| crystal | case | functional | shortest Zn(adsorbate)-In(surface) bond length [Å] | shortest C(adsorbate)-In(surface) bond length [Å] | shortest Zn(adsorbate)-P(surface) bond length [Å] | largest change in Zn-C bond length on adsorption [Å] | largest change in C-H bond length on adsorption [Å] |
|---|---|---|---|---|---|---|---|
| ZnEt2 adsorbed on bare InP(110) | molecular adsorbate, areal density 0.68 nm⁻² | r2SCAN+rVV10 | 3.03 | 2.45 | 2.44 | 0.206 | 0.013 |